Simulation summary

| compound | symmetry | case | method | remark | result | lab value |
|---|---|---|---|---|---|---|
| Sc-Zr-Rh compound Sc₄ZrRh | P4/mmm | - | r2SCAN+SOC | - | DOS near EF (about ±0.2 eV) 1.163 states/eV per atom | - |
| vanadium monoselenide (VSe) | P6̄m2 | - | DFT (PBEsol) | - | DOS near EF (about ±0.2 eV) 0.865 states/eV per atom; ⟨vF⟩ 3.072 10⁵ m/s; Hill shear modulus 100.3 GPa; modulus of elasticity (Hill average) 246.5 GPa; single-crystal elastic constant C11 245.8 GPa; single-crystal elastic constant C12 81.00 GPa | - |
| barium lithium gold arsenide Ba₂LiAuAs₂ | P6̄m2 | +2% biaxial strain parallel to (101̄0), zero out-of-plane strain | DFT (PBEsol) | - | DOS near EF (about ±0.2 eV) 0.025 states/eV per atom; strain energy per atom 7.072 meV per atom; average in-plane stress (tensile positive) 2.055 GPa | - |
| MnAu2 | I4/mmm | on the lattice of TiAu2 | DFT (LDA) | - | DOS near EF (about ±0.2 eV) 0.357 states/eV per atom; ⟨vF⟩ 6.990 10⁵ m/s; spin polarization near EF -10.61 %; highest spin moment of any atom 3.629 Bohr magnetons | unstrained MnAu2 (tetragonal, I4/mmm): ordered moment = 3.04 μB (for Mn, 290 K) |
| Ru-Al compound Ru₂Al₃ | I4/mmm | - | DFT (LDA) | - | DOS near EF (about ±0.2 eV) 0.270 states/eV per atom | - |
| Al-La-Sn compound AlLaSn | P6₃/mmc | - | OFR2 | doubtful | DOS near EF (about ±0.2 eV) 0.242 states/eV per atom | - |
| lanthanum yttrium platinum oxide La₂Y₂Pt₂O | I4/mmm | - | hybrid DFT (HSE06) | doubtful: the average over energy may be far from the value at the Fermi level itself, and can even change the other way | DOS near EF (about ±0.2 eV) 0.553 states/eV per atom | - |
| indium yttrium silicide In₂YSi₂ | I4/mmm | - | hybrid DFT (HSE06) | - | DOS near EF (about ±0.2 eV) 0.443 states/eV per atom | - |